DFT results

Co₃MoW₂ [Pmm2], (110) surface, thickness t = 8.5 Å by DFT (r2SCAN) -> mean distance to the nearest neighbour 2.456 Å, distance between the film's outermost nuclei 6.456 Å, shortest distance between two atoms 2.409 Å
AlCu₄ [P2₁3], Pb dopant on an Al site (Pb_Al), x_Pb = 25% by optB88-vdW -> density of states within about 0.4 eV of the Fermi level 0.233 states/eV per atom